First-principles data

r2SCAN predicts that a neutral Ti vacancy (next to 4 Mo and 10 Ti) in Ti4Mo (P-1) (30-atom cell) has a density of states within about 0.4 eV of the Fermi energy of 1.284 states/eV per atom.
r2SCAN+D3(BJ) predicts that Cu substituting for Zn in SrMgZn (P-6m2) (1 in 12) has a density of states within about 0.4 eV of the Fermi energy of 0.700 states/eV per atom.
PBEsol gives In substituting for Al (4-fold site) in Al4Hf2NbC6 (R-3m) (1 in 16) a density of states within about 0.4 eV of the Fermi energy of 0.187 states/eV per atom.
r2SCAN predicts that Ni₃Sn₂Bi (Cmcm, No. 63) has a density of states within about 0.4 eV of the Fermi energy of 0.487 states/eV per atom.
HSE06 gives V_In⁰ in Zr₈In₂C₃N₃ (P-3m1, No. 164) (48-atom host supercell) a density of states within about 0.4 eV of the Fermi energy of 0.281 states/eV per atom.
r2SCAN predicts that Ta_Mn in MnAl₁₂ (Im-3, No. 204) (1-in-4 replacement) has a density of states within about 0.4 eV of the Fermi energy of 0.312 states/eV per atom.
mBEEF gives Sn_Al (site 2 of 2) in D022 vanadium trialuminide (1-in-27 replacement) (remark: doubtful: the average over energy may be far from the value at the Fermi level itself, and can even change the other way) a density of states within about 0.4 eV of the Fermi energy of 0.203 states/eV per atom.
HSE06 gives a neutral Al-on-Rh antisite in RhCu2Al4 (Cmmm) (42-atom cell) a density of states within about 0.4 eV of the Fermi energy of 0.160 states/eV per atom.
r2SCAN predicts that HfNiZn11 (P-1) has a density of states within about 0.4 eV of the Fermi energy of 0.296 states/eV per atom.
rev-vdW-DF2 gives Mo₅B₂P (Fmmm, No. 69) a density of states within about 0.4 eV of the Fermi energy of 0.639 states/eV per atom.
OFR2 predicts that Ag₃BiSe₄ (Pmn2₁, No. 31) has a density of states within about 0.4 eV of the Fermi energy of 0.578 states/eV per atom.
PBEsol predicts that V_Au⁰ (12-fold site) in Mg₈Au₃Bi₂ (Cmmm, No. 65) (26-atom host supercell) (remark: doubtful) has a density of states within about 0.4 eV of the Fermi energy of 0.306 states/eV per atom.
r2SCAN+D3(BJ) gives F_N (next to 3 Hf, 2 Ti and 1 Zr) in Hf₅ZrTi₂N₄ (P1, No. 1) (1-in-12 replacement) a density of states within about 0.4 eV of the Fermi energy of 0.437 states/eV per atom.
HISS predicts that V_Al⁰ (next to 6 Al, 3 Nb and 3 Zr) in Zr₃NbAl₂C₂ (P3m1, No. 156) (32-atom host supercell) has a density of states within about 0.4 eV of the Fermi energy of 0.335 states/eV per atom.
LDA predicts that Ti4CuAl5 (P3m1) has a density of states within about 0.4 eV of the Fermi energy of 0.798 states/eV per atom.
HSE06 gives Cd substituting for Al in Ca2Zn3Ga4Al (P-4m2) (1 in 4) a density of states within about 0.4 eV of the Fermi energy of 0.248 states/eV per atom.
HSE06 predicts that NbW₃Mo₆ (P2₁/m, No. 11) has a density of states within about 0.4 eV of the Fermi energy of 0.380 states/eV per atom.
r2SCAN predicts that Be_Pt in Pt₂B (P6₃/mmc, No. 194) (1-in-16 replacement) has a density of states within about 0.4 eV of the Fermi energy of 0.402 states/eV per atom.
N12-SX gives Cu_Zn⁰ in PdCuZn₂ (P4/mmm, No. 123) (32-atom host supercell) a density of states within about 0.4 eV of the Fermi energy of 0.268 states/eV per atom.
r2SCAN predicts that SnGe8C (Cm) has a density of states within about 0.4 eV of the Fermi energy of 0.102 states/eV per atom.
PBEsol predicts that CrMoC (Ima2, No. 46) has a density of states within about 0.4 eV of the Fermi energy of 0.798 states/eV per atom and a mixing enthalpy with respect to I4/mcm Cr₂C and I4/mcm Mo₂C of 66.91 meV per atom.
r2SCAN predicts that Pt_Si⁰ in CaPt₂ZnSi (P4/nmm, No. 129) (30-atom host supercell) has a density of states within about 0.4 eV of the Fermi energy of 0.404 states/eV per atom.
mBEEF predicts that a neutral N vacancy (next to 3 Mg, 2 Nb and 1 Zr) in Mg4ZrNb3N8 (R-3m) (32-atom cell) has a density of states within about 0.4 eV of the Fermi energy of 0.281 states/eV per atom.
LDA predicts that Ni_Pt (site 3 of 3) in Pt₅Au (P4/mmm, No. 123) (10% Ni doping) has a density of states within about 0.4 eV of the Fermi energy of 1.318 states/eV per atom, a DOS spin polarization near EF of -7.93 %, a total spin moment ms of the cell of 0.979 Bohr magnetons and a largest on-site spin moment of 0.459 Bohr magnetons.
r2SCAN predicts that V_Sc⁰ (next to 4 Cu, 3 Ru, 6 Sc and 1 Zn) in Sc₄RuCu₂Zn (R-3m, No. 166) (32-atom host supercell) has a density of states within about 0.4 eV of the Fermi energy of 0.628 states/eV per atom.
PBEsol predicts that Cu_Ni in Pt₅NiP (P4/mmm, No. 123) (1-in-4 replacement) has a density of states within about 0.4 eV of the Fermi energy of 0.989 states/eV per atom, a DOS spin polarization near EF of -21.80 % and a largest on-site spin moment of 0.675 Bohr magnetons.
r2SCAN gives a neutral Ni-on-Hf antisite in HfRh4NiZn2 (P4/mmm) (32-atom cell) a density of states within about 0.4 eV of the Fermi energy of 0.487 states/eV per atom, a DOS spin polarization near EF of -23.92 %, a total spin moment ms of the cell of 10.72 Bohr magnetons and a largest on-site spin moment of 1.156 Bohr magnetons.
PBEsol gives SrCa₃Pd₄Ag₄ (Pmm2, No. 25) a density of states within about 0.4 eV of the Fermi energy of 0.344 states/eV per atom, a shear modulus (VRH average) of 35.02 GPa, an E_VRH of 92.34 GPa, a highest phonon frequency at q = 0 for the cell used in the calculation of 230.8 cm-1, a mixing enthalpy with respect to Imma CaPdAg and Imma SrPdAg of 1.624 meV per atom and a Poisson's ratio (Voigt–Reuss–Hill average) of 0.319.
TM gives Pt₃TeSe₅ (Cm, No. 8) a density of states within about 0.4 eV of the Fermi energy of 0.273 states/eV per atom.
TM predicts that a neutral H interstitial in Y3InO (P63/mmc) (30-atom cell) has a density of states within about 0.4 eV of the Fermi energy of 0.749 states/eV per atom.
LDA gives TiMo₃S₂Te₆ (P3m1, No. 156) a density of states within about 0.4 eV of the Fermi energy of 0.317 states/eV per atom.
HSE03 gives W_Hf in HfTa₂NbC₄ (R3m, No. 160) (1-in-4 replacement) a density of states within about 0.4 eV of the Fermi energy of 0.270 states/eV per atom.